Simulation summary

PBEsol+DMFT run on C15 NbCo2, antimony atom occupying a cobalt lattice site (Sb_Co), with 25% antimony finished: largest lasting moment of a d shell in the paramagnet = 0.279 μB, largest instantaneous moment of a d shell = 1.768 μB
HSE06 run on PbRuTeO6 [P312], (11-20) facet, 7.9-Å-thick slab finished: net moment = 0.07 μB per atom
LDA run on Sc2ZrZn, film with its surfaces parallel to the (110) planes, thickness: approx. 9 Å, indexing: ordered cell finished: calculated band gap = 0.00 eV
r2SCAN run on LaRh6Sn4 [P-6m2], In substituting for Sn (9-fold site), 1 in 12 finished: substitution energy = 0.78 eV
MS0 run on Cs2GeI4 [I4/mmm], neutral I vacancy (next to 1 Ge), 35-atom cell finished: calculated widest gap near the Fermi level = 1.162 eV, calculated gap between filled and empty levels = 0.000 eV
r2SCAN+SOC run on PdIn [Pm-3m], Ga substituting for Pd, 1 in 16 finished: density of states within about 0.4 eV of the Fermi level = 0.319 states/eV per atom
HSEsol run on Au2ZnAt4 [I-42m], (101) surface, 5.7 Å film finished: calculated band gap = 3.04 eV
optPBE-vdW run on RhAsP [P2_1/c] finished: hole mass (harmonic mean over directions) = 0.242 m_e, median energy of the optical transitions = 2.896 eV
r2SCAN run on ilmenite-type magnesium metagermanate, molybdenum atom occupying a magnesium lattice site (Mo_Mg), on 1 of 8 sublattice sites finished: net spin moment of the cell = 2.074 μB
MACE-MPA-0 (machine-learned potential) run on SrCuGa2Al [I-4m2] finished: shear modulus (Hill average) = 30.88 GPa, Young's modulus (Hill average) = 78.12 GPa, elastic constant C11 = 99.98 GPa, elastic constant C12 = 20.92 GPa, elastic constant C13 = 42.44 GPa, elastic constant C33 = 87.61 GPa
r2SCAN run on Mo2Se3Te, freestanding sheet (remark: doubtful) finished: electron affinity = 4.24 eV
r2SCAN+D3(BJ) run on HfZrTi2Se8 [C2/m], freestanding sheet, 1-layer-thick film finished: electron affinity = 5.40 eV
r2SCAN run on AgAl [Pmmn], neutral silver monovacancy (V_Ag), 32-atom simulation cell finished: mean outward shift of the defect site's first shell of neighbours = -0.048 Å, largest shift of a host atom = 0.098 Å
r2SCAN+rVV10 run on TiNb2WCo2 [I4mm] (remark: doubtful: it includes the strain energy of another functional's geometry) finished: energy of mixing from Ti3WCo2 and Nb3WCo2 in the P4/mmm structure = 96.93 meV/atom
MACE-MPA-0 (machine-learned potential) run on Hf3Ti2C5 [Immm] finished: shear modulus (Hill average) = 188.3 GPa, Young's modulus (Hill average) = 452.5 GPa, Poisson's ratio (Hill average) = 0.201, longitudinal speed of sound in a polycrystal = 7.175 km/s, transverse speed of sound in a polycrystal = 4.387 km/s, elastic Debye temperature = 634.7 K
r2SCAN run on Fe2Pd8Ag, film with its surfaces parallel to the (100) planes, about 13 Å thick, orientation given in the ordered crystal's axes, with nickel in place of the outermost iron finished: net moment = 0.61 μB per atom
MACE-MPA-0 (machine-learned potential) run on Mg2CdZnO4 [I-42m] finished: shear modulus (Hill average) = 35.35 GPa, Young's modulus (Hill average) = 95.02 GPa, elastic constant C11 = 128.9 GPa, elastic constant C12 = 90.27 GPa, elastic constant C13 = 89.52 GPa, elastic constant C33 = 118.8 GPa
r2SCAN run on HfZr3Al2C2 [P3m1], fluorine atom occupying a carbon lattice site (F_C) (next to 6 Zr), on 1 of 8 sublattice sites finished: lattice constant a = 3.297 Å, lattice constant c = 14.50 Å, mean distance from the doped site to its 6 nearest neighbours = 2.397 Å, change in volume per atom = -0.691 %
r2SCAN+rVV10 run on Mo3VS6Se2 [P-6m2] finished: largest spin moment on one atom = 1.027 μB
r2SCAN+SOC run on YTe2 [P4/nmm], (100) facet, 6.6-Å-thick slab (remark: doubtful: it includes the strain energy of another functional's geometry) finished: surface energy = 0.60 J/m²
HSE06 run on thortveitite (scandium disilicate), lithium atom occupying a scandium lattice site (Li_Sc), on 1 of 8 sublattice sites finished: lattice constant a = 6.459 Å, lattice constant b = 8.649 Å, lattice constant c = 4.687 Å, mean distance from the doped site to its 6 nearest neighbours = 2.364 Å, change in volume per atom = 1.089 %
AM05 run on Nb2MoCN2 [P3m1], Hf substituting for Nb (next to 3 C and 3 N), 1 in 8 (remark: doubtful: it includes the strain energy of another functional's geometry) finished: substitution energy = -0.22 eV
HSE06 run on YScPd [P-62m] finished: calculated band gap = 0.00 eV
PBEsol run on CoPSe [P213], (001) surface, 11.0 Å film finished: ionization potential = 4.97 eV
HLE16 run on Cu2HfSe3 [C2/m], (110) surface, 11.2 Å film finished: ionization potential = 6.82 eV
rev-vdW-DF2 run on SrGaSi [I4_1md], barium atom occupying a strontium lattice site (Ba_Sr), on 1 of 10 sublattice sites (remark: doubtful: it includes the strain energy of another functional's geometry) finished: substitution energy = 0.19 eV
HSE06 run on BaTi2Nb2O6 [P4/mmm], neutral niobium monovacancy (V_Nb), 33-atom simulation cell finished: calculated gap between filled and empty levels = 0.000 eV
WC run on L12 VCo3, iridium atom occupying a cobalt lattice site (Ir_Co), on 1 of 24 sublattice sites finished: density of states within about 0.4 eV of the Fermi level = 0.990 states/eV per atom
PBEsol+DMFT run on MoFe4Rh [F-43m] finished: largest lasting moment of a d shell in the paramagnet = 1.319 μB, largest instantaneous moment of a d shell = 2.169 μB, mass enhancement of the quasiparticles = 2.924
PBEsol run on YAgS2 [Pnma], neutral yttrium monovacancy (V_Y), 32-atom simulation cell finished: calculated widest gap near the Fermi level = 1.579 eV, calculated gap between filled and empty levels = 0.000 eV
DSH run on Cs2BaThS4 [P2/m], neutral barium monovacancy (V_Ba), 32-atom simulation cell finished: calculated gap between filled and empty levels = 0.000 eV, net spin moment of the cell = 2 μB, largest spin moment on one atom = 0.383 μB
PET-OMAD-S (machine-learned potential) run on TaW6 [I4/mmm], (101) facet, 9.4-Å-thick slab finished: surface energy = 4.05 J/m²